Calculated properties

compound, space group, system, method, substitution energy [eV]
Si1 Zr2, I4/mcm, "Ti on the Zr site, on 1 of 16 sublattice sites", PET-OMAD-S (machine-learned potential), 0.4